First-principles data

Formula  Symmetry  System  Functional  Remark  Density of states within about 0.4 eV of the Fermi energy [states/eV per atom]
Hf$_2$Se$_4$Te$_2$Ti  P3m1, #156  Br-on-Te substitution (BrTe) (next to 3 Hf), dopant: Br, 12.5%  DFT-PBE  doubtful  0.248
Ti3Te2SSe3  -  sheet  DFT (LDA)  -  0.419
GeSi$_5$W$_3$  Fmm2, #42  neutral O interstitial (O$_{\mathrm{i}}$), 27 atoms per supercell  DFT-PBEsol  -  0.203
rutile-type iridium oxide  -  -  MS2  -  0.464
ordered SnMoS$_{3.5}$Se$_{0.5}$  Pm, #6  neutral Se-on-Mo antisite defect (SeMo) (next to 6 S), 24 atoms per supercell  vdW-DF-cx  -  0.323
gamma-pentaniobium trisilicide  -  -  vdW-DF2  -  0.714
rock-salt yttrium antimonide  Fm$\bar{3}$m, #225  Sn-on-Sb substitution (SnSb), dopant: Sn, 25%  DFT-PBE  -  0.353
Al2Cu  P-3m1  neutral Al vacancy, 27-atom cell  DFT (r2SCAN)  -  0.295
C$_2$GePb$_3$  P3m1, #156  -  rSCAN  -  0.228
Al$_2$NbRu$_4$Ti  R$\bar{3}$m, #166  Hf-on-Nb substitution (HfNb), 1/4 substitution  DFT (LDA)  doubtful  0.546
ordered Hf$_{0.5}$Zr$_{0.5}$N  P4/nmm, #129  neutral Hf-on-Zr antisite defect (HfZr), 32 atoms per supercell  DFT-PBE  -  0.304
C$_3$GeSi$_4$  P$\bar{4}$3m, #215  -  revPBE  doubtful  0.093